DFT results

## amorphous SiO2 with 4.1 OH per nm², (tert-butylimido)tris(dimethylamido)tantalum adsorbed on a full inhibitor layer of (dimethylamino)trimethylsilane (bound by SiMe3(NMe2) + H* → SiC3H9* + C2H7N; 2.8 per nm²), less one molecule per cell,, 1.45 nm² cell
transition-state theory on r2SCAN+rVV10 results
remark: not checked against measurements; one patch of a glass that a learned potential made; the slab has a lower form; with estimated vibrations
log10 of the rate coefficient for molecular desorption in s⁻¹ at 150 °C: 12.0

## bare Cu(100), tetrakis(dimethylamido)hafnium adsorbed on a full inhibitor layer of butanethiol (bound by BuSH → C4H9S* + ½ H2; 5.9 per nm²), less one molecule per cell,, 1.01 nm² cell
transition-state theory on r2SCAN+rVV10 results
remark: not checked against measurements; the reference layer relaxed to a lower form; with estimated vibrations
log10 of the rate coefficient for molecular desorption in s⁻¹ at 150 °C: 12.4